First-principles data

We ran r²SCAN on 211 MAX phase vanadium aluminum carbide (+1% [0001] uniaxial strain) and found that its mean ε_trans is -0.237 %.

When ZrPtS4 [P2/m] (+2.4% [010] uniaxial strain) is calculated with PBE+D3(BJ), the theoretical band-gap energy is 0.5 eV.

When MgZn2O3 [R3] is calculated with rigid-ion Morse (force field), the average volume per atom is 12 Å^3/atom.

When tantalum dioxybromide [P42/mmc] (4.5 GPa) is calculated with WC, the average volume per atom is 20 Å^3/atom.

We ran GGA-PBE on a sheet of NbSSe (remark: doubtful) and found that its WF is 5.8 eV.

When Mg2CdZnS4 [Pm] is calculated with GGA-PBE, the bulk elastic modulus is 57 GPa.

We ran PW91 on Cd2Hg2STe3 [Pm] (under biaxial strain of -1.2% in the (100) plane) and found that its average volume per atom is 34 Å^3/atom.

We ran PET-OMat-S (machine-learned potential) on rock-salt europium sulfide (+1.6% [111] uniaxial strain) and found that its strain energy is 1.368 meV/atom and its applied uniaxial stress (σ > 0 for tension) is 1.109 GPa.